Calculated properties

When a shorted capacitor of polar (Pca21) HfO2 (111) between Ru(0001) electrodes (6 cation planes thick, hcp Ru strained to fit the film, abrupt single-domain model, polarization counted from cubic fluorite, with 1/2 F added for each outermost cation at its top interface) is calculated with r²SCAN+rVV10 (remark: not checked against measurements), the Δ[(φ_n,top + φ_n,bottom)/2] between polarization states (up − down) is -0.25 eV, the E_up − E_down per unit area is -0.39 J m⁻² and the first-order estimate of the voltage applied to the top electrode for equal stability of both polarities is 0.61 V.
When a short-circuited W(110)/ZrO2(001)/W(110) capacitor with a polar Pca2_1 film (8 cation planes thick, bcc W strained to fit the film, abrupt single-domain model, polarization counted from cubic fluorite, with 1/2 F added for each outermost cation at its top interface) is calculated with r²SCAN+rVV10 (remark: not checked against measurements), the Δ[(φ_n,top + φ_n,bottom)/2] between polarization states (up − down) is 0.06 eV, the E_up − E_down per unit area is -0.08 J m⁻² and the first-order estimate of the voltage applied to the top electrode for equal stability of both polarities is 0.07 V.